Crystal & Symmetry & Method & Remark & Formation enthalpy [eV per atom] \\
\hline
ZnGa2SnN4 & Pmm2 & DFT (PBEsol) & - & -0.28 \\
CaZr$_{2}$Ir$_{2}$ & I4/mmm & PET-OMat-S (machine-learned potential) & - & -0.71 \\
Sn$_{2}$Pt$_{2}$S$_{4}$Te$_{3}$Se & Cm & rVV10 & - & -0.38 \\
LaAuS$_{2}$ & Pmma & MACE-MPA-0 (machine-learned potential) & - & -1.34 \\
NaAg$_{2}$BiBr$_{4}$Cl$_{2}$ & P1 & rVV10 & doubtful: it includes the strain energy of another functional's geometry & -1.01 \\
CdY$_{3}$C & Pm-3m & MACE-MPA-0 (machine-learned potential) & - & -0.37 \\
MgY$_{2}$ZrN$_{4}$ & I-42m & MACE-MPA-0 (machine-learned potential) & - & -1.36 \\
ScRhAu$_{2}$ & I4/mmm & WC & doubtful: it includes the strain energy of another functional's geometry & -0.67 \\
Nb$_{4}$Al$_{3}$ & P6/mmm & TM & - & -0.30 \\
Mg$_{2}$TaN$_{3}$ & C2/c & DFT (PBEsol) & - & -1.18 \\
Ta2Hf2MoP5 & P-6m2 & SCAN & doubtful: it includes the strain energy of another functional's geometry & -0.95 \\
SrTl & Pm-3m & r2SCAN meta-GGA & - & -0.52 \\
Y$_{4}$Te$_{3}$Se$_{4}$ & C2/m & TM & - & -1.65 \\
LaPtAs & I41md & SevenNet-0 (machine-learned potential) & - & -1.33 \\
ZrGaAl2 & I4/mmm & PET-OMAD-S (machine-learned potential) & - & -0.51 \\
Pt3S4TeSe & Cm & optB88-vdW & doubtful: it includes the strain energy of another functional's geometry & -0.42 \\